| Crystal | Space group | Case | Theory | Result |
|---|---|---|---|---|
| ScAlN2 | R-3m | -2.4% uniaxial strain along [11-20] | PET-OMAD-S (machine-learned potential) | E_strain 7.346 meV/atom; axial stress under uniaxial loading (tensile positive) -10.61 GPa |
| SnCa3Sr3S8 | R-3m, #166 | under uniaxial strain of +1.5% in the [11-20] direction | PBEsol | E_strain 1.218 meV/atom; axial stress under uniaxial loading (tensile positive) 1.016 GPa |
| trirutile-type Bi2MgO6 | - | under uniaxial strain of +2% in the [001] direction | AM05 | E_strain 3.063 meV/atom; axial stress under uniaxial loading (tensile positive) 3.916 GPa |
| Pd4Mo | I4/m, #87 | (001) biaxial strain, ε∥ = +3%, ε⊥ = 0 | SevenNet-l3i5 (machine-learned potential) | E_strain 28.02 meV/atom; mean in-plane stress σ∥ (positive = tensile) 9.144 GPa |
| Al2B5N6P | R3m | -1.5% biaxial strain in the (0001) plane | PET-OMat-S (machine-learned potential) | E_strain 6.468 meV/atom; mean in-plane stress σ∥ (positive = tensile) -8.631 GPa |
| cubic Mg2Si | - | +2% (111) biaxial strain | r2SCAN | E_strain 7.123 meV/atom; mean in-plane stress σ∥ (positive = tensile) 2.604 GPa |
| Pd3Na2O4 | Immm, #71 | under uniaxial strain of +2% in the [001] direction | r2SCAN+D3(BJ) | E_strain 1.729 meV/atom; axial stress under uniaxial loading (tensile positive) 2.265 GPa |
| Y2FeZnC | P4/mmm | +3.6% uniaxial strain along [110] | PET-OMat-S (machine-learned potential) | E_strain 6.824 meV/atom; axial stress under uniaxial loading (tensile positive) 3.314 GPa |
| Al4In3P7 | R3m, #160 | under uniaxial strain of +2.4% in the [1-100] direction | PBEsol+D3(BJ) | E_strain 4.181 meV/atom; axial stress under uniaxial loading (tensile positive) 2.534 GPa |
| SrCsH2F | P4/mmm, #123 | +3% (001) biaxial strain | OFR2 | E_strain 5.058 meV/atom; mean in-plane stress σ∥ (positive = tensile) 1.414 GPa |
| cubic ZnSe | - | under uniaxial strain of +1% in the [110] direction | Stillinger-Weber (force field) | E_strain 0.538 meV/atom; axial stress under uniaxial loading (tensile positive) 0.747 GPa |
| Zn4Cd2SeS5 | P1, #1 | uniaxial strain ∥ [001]: +3%, transverse dimensions constant | Stillinger-Weber (force field) | E_strain 7.413 meV/atom; axial stress under uniaxial loading (tensile positive) 3.643 GPa |
| TlSbF4 | C2, #5 | +2% (001) biaxial strain | PBEsol | E_strain 0.928 meV/atom; mean in-plane stress σ∥ (positive = tensile) 0.368 GPa |
| kesterite-type ZnCu2GeTe4 | - | under uniaxial strain of -2% in the [100] direction | SevenNet-l3i5 (machine-learned potential) | E_strain 1.044 meV/atom; axial stress under uniaxial loading (tensile positive) -0.586 GPa |
| MoHgO4 | C2/c, #15 | under uniaxial strain of +0.8% in the [100] direction | r2SCAN | E_strain 0.401 meV/atom; axial stress under uniaxial loading (tensile positive) 1.187 GPa |
| Zn2PN3 | Cmc21, #36 | under uniaxial strain of -1% in the [100] direction | PET-OMat-S (machine-learned potential) | E_strain 0.831 meV/atom; axial stress under uniaxial loading (tensile positive) -2.487 GPa |
| ordered CuGa0.5Al0.5Se2 | I-4, #82 | [110]–[001] shear strain: +1.8% | PBEsol | E_strain 0.895 meV/atom; shear stress σs 0.745 GPa |
| SnPb2S2Te | P-3m1, #164 | under uniaxial strain of +2.4% in the [0001] direction | WC | E_strain 2.273 meV/atom; axial stress under uniaxial loading (tensile positive) 1.158 GPa |
| MgCN2 | P63/mmc, #194 | [1-100]–[0001] shear strain: +6.75% | MACE-MPA-0 (machine-learned potential) | E_strain 2.143 meV/atom; shear stress σs 1.059 GPa |
| cubic Ca2Sn | Fm-3m | -1% uniaxial strain along [001] | PET-OMat-S+D3(BJ) (machine-learned potential) | E_strain 0.645 meV/atom; axial stress under uniaxial loading (tensile positive) -0.601 GPa |
| Al2CO | R-3m, #166 | +2.25% (10-10) biaxial strain | PBEsol | E_strain 12.52 meV/atom; mean in-plane stress σ∥ (positive = tensile) 8.771 GPa |
| Ga2AlBP4 | Amm2 | -3% uniaxial strain along [010] | r2SCAN | E_strain 9.531 meV/atom; axial stress under uniaxial loading (tensile positive) -5.695 GPa |
| Au3Pt2 | R-3m, #166 | (0001) biaxial strain, ε∥ = +2%, ε⊥ = 0 | EAM (force field) | E_strain 13.31 meV/atom; mean in-plane stress σ∥ (positive = tensile) 5.632 GPa |
| CsF2 | I4/mmm | +1.8% shear strain between [110] and [001] | PET-OMAD-S (machine-learned potential) | E_strain 0.259 meV/atom; shear stress σs 0.189 GPa |
| GeSi2 | P-3m1, #164 | -0.5% (0001) biaxial strain | MACE-MPA-0 (machine-learned potential) | E_strain 0.613 meV/atom; mean in-plane stress σ∥ (positive = tensile) -0.927 GPa |
| CdNaPO4 | I-4, #82 | -3% (100) biaxial strain | LDA | E_strain 6.223 meV/atom; mean in-plane stress σ∥ (positive = tensile) -2.353 GPa |
| GaYF6 | Fm-3m, #225 | -2% (001) biaxial strain | r2SCAN | E_strain 11.76 meV/atom; mean in-plane stress σ∥ (positive = tensile) -5.950 GPa |
| Cd2K2OSe2 | C2/m, #12 | -3% (010) biaxial strain | SevenNet-0 (machine-learned potential) | E_strain 6.632 meV/atom; mean in-plane stress σ∥ (positive = tensile) -1.356 GPa |
| Hf2S | P63/mmc, #194 | -2.4% (10-10) biaxial strain | MACE-MPA-0 (machine-learned potential) | E_strain 18.03 meV/atom; mean in-plane stress σ∥ (positive = tensile) -6.252 GPa |
| LiSc2NbO6 | R3 | +3% biaxial strain in the (0001) plane | MACE-MPA-0 (machine-learned potential) | E_strain 18.04 meV/atom; mean in-plane stress σ∥ (positive = tensile) 7.754 GPa |
| As2OSeS | P1, #1 | -2.4% (010) biaxial strain | PET-MAD-S 1.6+D3(BJ) (machine-learned potential) | E_strain 2.984 meV/atom; mean in-plane stress σ∥ (positive = tensile) -0.963 GPa |
| Zn2SrF6 | C2/m, #12 | -2.4% (001) biaxial strain | r2SCAN | E_strain 5.037 meV/atom; mean in-plane stress σ∥ (positive = tensile) -2.333 GPa |